Q: What does PET-OMat-S (machine-learned potential) give for Al2GaN4Sc [P3m1] (+1% uniaxial strain along [0001], other dimensions held)?
A: The total energy per atom referenced to zero strain is 1.050 meV per atom and the uniaxial tensile stress (negative in compression) is 2.857 GPa.

Q: What does PET-OMat-S (machine-learned potential) give for Cu2InGaS4 [I-4] (+1.8% shear strain between [001] and [110])?
A: The total energy per atom referenced to zero strain is 0.788 meV per atom and the τ_shear is 0.718 GPa.

Q: What does r2SCAN give for As4Ga5P [I-4m2] (-0.8% biaxial strain in the (001) plane)?
A: The total energy per atom referenced to zero strain is 1.170 meV per atom and the average in-plane stress (tensile positive) is -1.066 GPa.

Q: What does PBEsol give for GaAlB2N4 [Amm2] (-0.75% biaxial strain in the (001) plane)?
A: The total energy per atom referenced to zero strain is 1.556 meV per atom and the average in-plane stress (tensile positive) is -3.687 GPa.

Task: estimate the PET-OMat-S (machine-learned potential) result for orthorhombic Cu3Ge (+1.5% biaxial strain in the (001) plane).
Answer: total energy per atom referenced to zero strain 2.699 meV per atom and average in-plane stress (tensile positive) 2.246 GPa

Q: What does OFR2 give for CaTi2O4-type Al2MgO4 (+2.25% uniaxial strain along [100])?
A: The total energy per atom referenced to zero strain is 5.815 meV per atom and the uniaxial tensile stress (negative in compression) is 9.885 GPa.

Q: What does SevenNet-0 (machine-learned potential) give for CoNZn3 [P4/mmm] (+1% uniaxial strain along [001])?
A: The total energy per atom referenced to zero strain is 0.621 meV per atom and the uniaxial tensile stress (negative in compression) is 1.631 GPa.

Task: estimate the PET-OMAD-S+D3(BJ) (machine-learned potential) result for AlInSTe [Pm] (+0.5% biaxial strain in the (001) plane).
Answer: total energy per atom referenced to zero strain 0.229 meV per atom and average in-plane stress (tensile positive) 0.306 GPa